| Formula | Symmetry | Case | Theory | Remark | Energy per atom referenced to the R3̄m structure [meV/atom] |
|---|---|---|---|---|---|
| gallium monophosphide | P6₃/mmc | - | GFN1-xTB (tight binding) | - | 254.6 |
| Ag | Im-3m | - | LDA (VWN) | doubtful: it includes the strain energy of another functional's geometry | 30.46 |
| SiGe | P63/mmc | - | RPBE | doubtful: it includes the strain energy of another functional's geometry | 348.5 |
| NiO2 | Fd-3m | - | r2SCAN meta-GGA | doubtful: it includes the strain energy of another functional's geometry | -4.10 |
| ordered Hf₀.₅Zr₀.₅O₂ | I4₁/a | - | DFT (PBE) | - | -35.35 |
| Mg3ZnO4 | Cmmm | - | RPBE+D3 | - | -1.27 |
| elemental antimony | P6₃/mmc | - | PET-OMAD-S (machine-learned potential) | doubtful: it includes the strain energy of another functional's geometry | 143.1 |
| TiS | F-43m | - | DFT (PBEsol) | doubtful: it includes the strain energy of another functional's geometry | 496.3 |
| magnesium dioxide | Fm3̄m | - | PET-OMat-S (machine-learned potential) | - | 500.6 |
| rhombohedral graphite (carbon) | R3̄m | started as C2/m | non-SCC DFTB+LJ (tight binding) | doubtful: it includes the strain energy of another functional's geometry | -0.01 |
| ordered Si₀.₅Sn₀.₅ | P6₃mc | - | DFT-LDA | doubtful: it includes the strain energy of another functional's geometry | -46.21 |
| ordered Sc₀.₅Ga₀.₅N | Pna2₁ | - | DFT (PBE) | doubtful: it includes the strain energy of another functional's geometry | -46.63 |